Bi4SSe4Te (No. 12); HSE06; computed band gap: 0.86 eV
lead titanium hydride PbTiH4 (No. 166); optB88-vdW; density of states within about 0.2 eV of the Fermi level: 0.354 states/eV per atom
manganese rhodium cobalt germanide MnRhCoGe (No. 216), uniaxial [111] strain of +2%, laterally clamped; PET-OMat-S (machine-learned potential); energy relative to the unstrained cell: 4.544 meV/atom; uniaxial stress, positive in tension: 5.423 GPa
As4BGa4Sb (No. 160); PET-MAD-S 1.6 (machine-learned potential); bulk modulus: 68 GPa
Au2Se3Si (No. 36); revPBE0; computed band gap: 2.88 eV
ScRh5Sb (P4/mmm); r2SCAN; density of states within about 0.2 eV of the Fermi level: 0.931 states/eV per atom
bismuth chromium iodide BiCrI6 (No. 5); r2SCAN+rVV10; formation energy: -0.86 eV/atom
barium ruthenium cobalt oxide Ba2RuCoO6 (No. 225); BLYP; density of states within about 0.2 eV of the Fermi level: 0.841 states/eV per atom; spin polarisation near the Fermi level: 15.75 %; largest spin moment on one atom: 2.728 μB
Zr2HfS2Se4 (P3m1); rev-vdW-DF2; computed band gap: 0.18 eV
Au-Al compound Au5Al2 (No. 15); WC; computed band gap: 0.00 eV; vs expt.: Au5Al2 (orthorhombic): band gap = 0 eV (metallic, no gap)
magnesium chromium manganese boride MgCrMn2B4 (No. 47); r2SCAN; elastic Debye temperature: 858.8 K
BaBiSbO6 (P312), on the lattice of BaBiAsO6; PBEsol; mean electron effective mass: 0.50 m_e